Simulation summary

Formula  Symmetry  Case  Method  Remark  Result
sellaite (magnesium fluoride)  -  beryllium atom occupying a magnesium lattice site (Be_Mg)  DD-RSH-CAM  -  photoluminescence linewidth at room temperature for recombination of a conduction-band electron with the defect in charge state +1 0.97 eV
Cu (copper)  Fm-3m, #225  Co_Cu + H_i defect complex, 108-site supercell, 1.82 Å apart, sharing 4 host neighbours, H beside 5 Cu  PBEsol on rescaled r²SCAN geometries  not checked against measurements  binding energy of the complex (positive if association is favoured) 0.209 eV
rutile stannic oxide  -  ruthenium atom occupying a tin lattice site (Ru_Sn), charge 0, spin 1, about D2h symmetry, nucleus: Sn with 6 O at 2.05 to 2.10 Å, 3.7 Å from the atom with the most spin, mean of 4 alike  HSE06  -  spin density integrated over the atom's Voronoi cell 0.003 electrons; s contribution to the site's PAW-sphere spin magnetisation 0.001 electrons; p-orbital spin population in the atom's PAW sphere 0.001 electrons; d contribution to the site's PAW-sphere spin magnetisation 0.002 electrons
gaseous Se(NH2)(OtBu)  -  name: amido(tert-butoxo)selenium  CCSD(T)//ωB97X-D3(BJ)  not checked against measurements  first vertical ionization energy 8.50 eV; IE_ad 7.89 eV; adiabatic EA 0.22 eV; vertical electron detachment energy of the anion 2.08 eV
AlN (aluminum nitride)  -  defect pair of a scandium atom occupying an aluminum lattice site and an aluminum vacancy (Sc_Al–V_Al), charge -3  r²SCAN  such values missed their lab check  defect-induced change in the 1s binding energy of one nitrogen atom 1.7 Å from the center of the defect (initial-state model, relative to the perfect crystal) -2.64 eV; defect-induced change in the 1s binding energy of one nitrogen atom 1.9 Å from the center of the defect (initial-state model, relative to the perfect crystal) -2.25 eV; initial-state EB(defective) − EB(pristine) for N 1s, averaged over 2 atoms 2.7 Å from the defect center -1.67 eV; initial-state EB(defective) − EB(pristine) for N 1s, averaged over 2 atoms 3.1 Å from the defect center -2.89 eV; defect-induced change in the 1s binding energy of one nitrogen atom 3.5 Å from the center of the defect (initial-state model, relative to the perfect crystal) -1.60 eV; defect-induced change in the 1s binding energy of one nitrogen atom 4.2 Å from the center of the defect (initial-state model, relative to the perfect crystal) -1.27 eV
CoTi  Pm-3m, #221  carbon interstitial (C_i), under 1 bar each of CH4 and H2, if no compound forms  RPBE on rescaled r²SCAN geometries  not checked against measurements; run without spin, though r2SCAN and PBEsol would make the crystal ferromagnetic; beyond the dilute limit, so only a formal value  common logarithm of the equilibrium C-to-host atom ratio in solid solution at 100 °C 2.2; common logarithm of the equilibrium C-to-host atom ratio in solid solution at 400 °C 3.6; common logarithm of the equilibrium C-to-host atom ratio in solid solution at 800 °C 4.4
monoclinic hafnia  -  defect pair of a tantalum atom occupying a hafnium lattice site and a hydrogen interstitial (Ta_Hf–H_i), in its lowest form at each charge  r²SCAN  the pair may not be bound; not checked against measurements  transition level ε(0/2+) measured from the VBM 2.85 eV; ∂(ε(+2/0) − E_VBM)/∂P 6 meV/GPa; pressure coefficient of the (+2/0) transition level relative to the conduction band, as depth below the CBM -1 meV/GPa
entrance-channel complex of the gas-phase PtCl2(CO) + HBr → PtHBrCl2(CO) oxidative addition  -  singlet  r²SCAN-D4//ωB97X-D3(BJ)  not checked against measurements  298 K enthalpy referenced to the isolated reactants -81.5 kJ/mol